Calculated properties

r2SCAN+rVV10 gives a single Co adatom on Ta(110) with Si in a quarter of its top layer (remark: the adatom is metastable, as it's lower once it enters or rearranges the surface; probably depends on the cell's size; the added element's arrangement is assumed) an adatom–Si bond length (shortest) at the most stable site of 2.26 Å, a had at the global-minimum site (zero at the clean surface's outermost atom) of 1.19 Å, a Bader partial charge at the energetically preferred site of -0.71 e and an adatom local spin magnetic moment, magnitude, by Hirshfeld analysis at the energetically most favorable site of 1.51 μB. r2SCAN+rVV10 gives a single Ir adatom on bare C54-TiSi2(001) (remark: a lower site may have been missed; the adatom is metastable, as it's lower once it enters or rearranges the surface; the thin slab distorts; the surface is metastable, as it has a lower form) an adatom–Si bond length (shortest) at the most stable site of 2.29 Å, a had at the global-minimum site (zero at the clean surface's outermost atom) of 1.41 Å, a Bader partial charge at the energetically preferred site of -1.71 e and an adatom local spin magnetic moment, magnitude, by Hirshfeld analysis at the energetically most favorable site of 0.00 μB.